DFT results

cubic Cu4 Mg1 Ta1 (F-43m, cubic) | MS0 | mean density of states in a window of roughly ±0.2 eV centred on EF: 0.636 states/eV per atom
cubic Cs2 O6 Rb1 Rh1 (Fm-3m, cubic), biaxial ε∥ = +2%, (001) plane | optB88-vdW (remark: doubtful: the average over energy may be far from the value at the Fermi level itself, and can even change the other way) | mean density of states in a window of roughly ±0.2 eV centred on EF: 1.571 states/eV per atom
orthorhombic Cd1 Ga3 (Cmmm, orthorhombic), +2% uniaxial deformation along [010], cell otherwise fixed | r2SCAN meta-GGA | mean density of states in a window of roughly ±0.2 eV centred on EF: 0.346 states/eV per atom | σ_uniaxial (tensile > 0): 1.550 GPa
tetragonal Fe2 Mn1 Pt1 (I-4m2, tetragonal), cell parameters taken from MoFe2Pt | HSE06 hybrid DFT | mean density of states in a window of roughly ±0.2 eV centred on EF: 0.423 states/eV per atom | spin polarisation of the electronic states near the Fermi level: -51.96 % | largest on-site spin moment: 3.994 Bohr magnetons
tetragonal Cu1 Rh8 (I4/mmm, tetragonal), sheared by +3% between the [001] and [100] axes | GAM | mean density of states in a window of roughly ±0.2 eV centred on EF: 1.864 states/eV per atom
tetragonal Co1 Ru4 Zr5 (P4/mmm, tetragonal), pressure: 6 GPa | DFT-LDA (remark: doubtful) | mean density of states in a window of roughly ±0.2 eV centred on EF: 0.477 states/eV per atom
cubic Au1 Bi1 Ni2 (F-43m, cubic) | r2SCAN meta-GGA | mean density of states in a window of roughly ±0.2 eV centred on EF: 0.810 states/eV per atom | average Fermi velocity: 3.763 10⁵ m/s
tetragonal Pd1 Sc2 Zr1 (P4/mmm, tetragonal) | N12-SX | mean density of states in a window of roughly ±0.2 eV centred on EF: 0.702 states/eV per atom | average Fermi velocity: 4.015 10⁵ m/s
orthorhombic Mo1 Ta1 W5 (Fmm2, orthorhombic) | HSE06 hybrid DFT | mean density of states in a window of roughly ±0.2 eV centred on EF: 0.315 states/eV per atom
tetragonal Rh1 Ti1 (P4/mmm, tetragonal), biaxial ε∥ = +1%, (001) plane | r2SCAN+rVV10 | mean density of states in a window of roughly ±0.2 eV centred on EF: 1.196 states/eV per atom | average Fermi velocity: 3.624 10⁵ m/s | mean in-plane stress (negative in compression): 1.847 GPa
hexagonal Sb2 Tl1 (P6/mmm, hexagonal), cell parameters taken from TlBi2 | r2SCAN meta-GGA | mean density of states in a window of roughly ±0.2 eV centred on EF: 0.516 states/eV per atom
IrGa (R-3m) | DFT (PBEsol) | mean density of states in a window of roughly ±0.2 eV centred on EF: 0.595 states/eV per atom | average Fermi velocity: 6.413 10⁵ m/s | relative energy E_rel (reference: Pnma structure): 13.46 meV per atom
tetragonal Co4 Ge1 Sc5 (P4/mmm, tetragonal), cell parameters taken from Sc5Co4Sn | r2SCAN meta-GGA (remark: doubtful: it relaxed to a cell whose proportions differ from the given one's by over 8%) | mean density of states in a window of roughly ±0.2 eV centred on EF: 0.705 states/eV per atom
Rh2GaAs (Pmc21) | DFT (PBEsol) | mean density of states in a window of roughly ±0.2 eV centred on EF: 0.495 states/eV per atom
Zr2PdLi3Al2 (P3m1) | r2SCAN+rVV10 | mean density of states in a window of roughly ±0.2 eV centred on EF: 0.570 states/eV per atom
rhombohedral In3 Te4 (R-3m, rhombohedral), under uniaxial strain of -3% in the [0001] direction | r2SCAN+D3(BJ) | mean density of states in a window of roughly ±0.2 eV centred on EF: 0.200 states/eV per atom | strain energy: 3.030 meV per atom | σ_uniaxial (tensile > 0): -1.066 GPa
Mn4Fe2PtNi3 (P4mm) | rMS-RPBEl | mean density of states in a window of roughly ±0.2 eV centred on EF: 0.831 states/eV per atom | spin polarisation of the electronic states near the Fermi level: 18.98 % | largest on-site spin moment: 3.484 Bohr magnetons
cubic Fe2 V1 (Fd-3m, cubic) | PBEsol+SOC (remark: doubtful) | mean density of states in a window of roughly ±0.2 eV centred on EF: 1.288 states/eV per atom | largest on-site spin moment: 0.919 Bohr magnetons | largest single-atom μ_orb (magnitude): 0.019 Bohr magnetons
orthorhombic O1 Sc4 (Cmce, orthorhombic), sheared by +1.2% between the [001] and [010] axes | r2SCAN meta-GGA | mean density of states in a window of roughly ±0.2 eV centred on EF: 1.583 states/eV per atom | strain energy: 0.301 meV per atom | σ_shear: 0.441 GPa
monoclinic Au2 Ca2 Cu3 (C2/m, monoclinic), +2.4% uniaxial deformation along [001], cell otherwise fixed | DFT (PBEsol) | mean density of states in a window of roughly ±0.2 eV centred on EF: 0.319 states/eV per atom | strain energy: 3.393 meV per atom | σ_uniaxial (tensile > 0): 2.495 GPa
orthorhombic Ag2 Ba1 Cu2 Eu1 Ge4 (C222, orthorhombic), under uniaxial strain of +2% in the [001] direction | HSE06 hybrid DFT (remark: doubtful) | mean density of states in a window of roughly ±0.2 eV centred on EF: 0.305 states/eV per atom
Nb5W4 (I4/mmm) | LAK | mean density of states in a window of roughly ±0.2 eV centred on EF: 0.787 states/eV per atom
tetragonal As3 Lu2 Y1 (I4/mmm, tetragonal) | DFT-LDA | mean density of states in a window of roughly ±0.2 eV centred on EF: 0.111 states/eV per atom
tetragonal Ag1 Al1 Co2 (P4/mmm, tetragonal) | DFT-LDA | mean density of states in a window of roughly ±0.2 eV centred on EF: 1.236 states/eV per atom | average Fermi velocity: 1.816 10⁵ m/s | spin polarisation of the electronic states near the Fermi level: -80.16 % | largest on-site spin moment: 1.126 Bohr magnetons